Calculated properties

[PBEsol on rescaled r2SCAN geometries] CoSi2 (Fm-3m, cubic), brittle cleavage along a (111) sheet of Si solutes occupying Co lattice sites, fluorite structure, 1 Si per 4 primitive cells of the cleavage plane (2.05 nm⁻²), neutral simulation cell, cleavage through the 1.53 Å gap between atomic planes, Si outermost on both sides (remark: not checked against measurements): W_sep(with Si) − W_sep(pure) per Si atom for rigid cleavage = -0.64 eV, critical stress σc for rigid cleavage, estimated at the r²SCAN peak-stress opening = 28.6 GPa, relative shift of the maximum traction from the pure-crystal value, estimated at the opening of maximum traction in r2SCAN = -1.9 %
[HSE06 ΔSCF] SiO2 on Si3N4, Si atom (bonded to 3 N at 1.75 to 1.79 Å and 1 Si at 2.42 Å; 1.5 Å from the defect's centre; 0.5 Å into the amorphous Si3N4 from the interface) at an O vacancy (charge -1; spin moment 1 μB; 0.3 Å into the amorphous Si3N4 from the interface) in a stack (remark: atoms' shifts narrowly missed their lab check; one small model of the interface; the mean of any spin-split line; the carrier is trapped on other atoms nearby; the frozen core made Si's shifts 12% too large in test molecules): silicon 2p binding energy minus its average over the interior of the amorphous Si3N4 lacking the defect = -0.48 eV
[HISS] α-quartz SiO2 (P3221, trigonal), Cu_i–C_O, μ_tot(q = +3) = 0 μB, μ_tot(q = +2) = 1 μB, q = +2 in a metastable atomic configuration (remark: the same atoms are lower as another defect; the pair isn't bound at some charges; an unsure charge correction; such values missed their lab check): Eem^vert (e⁻ capture, initial q = +3) = 5.42 eV, E_opt (vertical), electron photoionization to the conduction band from charge +2 = 8.91 eV, classical (Franck-Condon) emission energy for radiative hole capture at charge +2 = 0.06 eV, vertical excitation energy from the VBM to the defect level, initial charge state +3 = 3.55 eV
[r2SCAN+rVV10 on rev-vdW-DF2 geometries] bare tetragonal SrTiO3(001), SrO-ended, ordered monolayer of the amine C18H39N (R-NH2 → RNH2*, R = octadecyl), packing density 4.95 molecules/nm², 3 per supercell (remark: this kind of calculation missed its lab check; such changes were mostly too negative): work function change upon coating (vacuum level shift, no band bending) = -0.45 eV
[RPBE//rev-vdW-DF2] surface reaction SiHCl3* → SiHCl2* + Cl* on silicon-terminated NiSi2(111) precovered with 1.7 PF3/nm², supercell area of 1.15 nm² (remark: an adsorbed state may be short-lived; DFT didn't follow the whole path): transition-state energy relative to the separately adsorbed products = 1.72 eV
[binary-encounter-Bethe (BEB) theory on G0W0 levels//ωB97X-D3(BJ)] gaseous AlCl3(PH3), name: trichloro(phosphine)aluminium (remark: not checked against measurements): electron-impact ionization rate constant (Maxwellian EEDF, Te = 2 eV) = 3.4e-16 m³/s, electron-impact ionization rate constant (Maxwellian EEDF, Te = 3 eV) = 3.4e-15 m³/s, electron-impact ionization rate constant (Maxwellian EEDF, Te = 5 eV) = 2.4e-14 m³/s, electron-impact ionization rate constant (Maxwellian EEDF, Te = 10 eV) = 1.3e-13 m³/s
[RPBE on r2SCAN geometries] RhAl (Pm-3m, cubic), Cd dissolved, chemical-potential range limited by precipitation of the pure elements or by vacancies forming spontaneously, without other compounds as competing phases (remark: the same calculation in r2SCAN missed its lab check): equilibrium activation energy Q for diffusion via Al vacancies in the Rh-rich limit, measured from its lowest-energy site = 1.96 eV, Q (V_Al mechanism, equilibrium, Al-rich, from the most stable site) = 3.55 eV
[HSE06 on r2SCAN+rVV10 geometries] vacancy-compensated Nd-doped Pca2₁ HfO2, Nd on 6.25% of cation sites and vacancies on 1.56% of O sites, (111) film, 0% biaxial strain, Hf30Nd2O63 SQS cell, homogeneous polarization switching via Pbcm with O crossing the cation planes (remark: 4f levels left out): computed band-gap energy (at the transition state) = 4.95 eV
[r2SCAN+rVV10//rev-vdW-DF2] the reaction RhCl(CO)2* → Rh(CO)2* + Cl* on Rh(211) precovered with 7.5 CO per nm², 1.07 nm² cell (remark: the same calculation in rev-vdW-DF2 missed its lab check on clean surfaces' barriers; the slab's lower magnetic state isn't used): activation energy from the adsorbed reactant = 0.63 eV
[HSE06 on r2SCAN geometries] amorphous In-Ga oxide (In:Ga = 1:1), O atom (bonded to 2 In and 1 Ga; 3.84 Å from the defect) at an O vacancy holding two H (charge +2; as one H on metal and a hydroxyl; the missing O was bonded to 2 In and 2 Ga; nearest metals Ga at 2.0 Å, In at 2.3 Å, Ga at 2.3 Å, In at 3.0 Å and In at 3.3 Å) (remark: such values missed their lab check; a learned potential made the glass): C_Q(¹⁷O) = 5.18 MHz
[r2SCAN+rVV10] (0001) surface of β-Si3N4 bearing 6.0 NH2 and 6.0 NH per square nanometer, band of the Si-N stretch of NH2 bonded to Si (mixed with the motion of the slab's own bonds; the lower in wavenumber of 2 such; one mode per cell) at the reacting site after the step N-H* + Hf(NMe2)4 → N-Hf(NMe2)3* + HNMe2, 1.5 nm² surface cell (remark: not checked against measurements; the product may have lower forms; less sure, as it couples to atoms that were held): surface-normal component of the infrared intensity per cell = 17 km/mol
[HISS] gallium on the arsenic site near the interface of Al2O3 on cation-terminated In0.5Ga0.5As(001), site bound to 2 Ga and 2 In in In0.5Ga0.5As, 4.7 Å from interface 2, where its lower cation-terminated (001) face meets Al2O3 (remark: one site in one model; shallow levels aren't counted): stable charge state at the VBM of In0.5Ga0.5As = 1 e, stable charge q at the In0.5Ga0.5As conduction-band edge Fermi level position = -1 e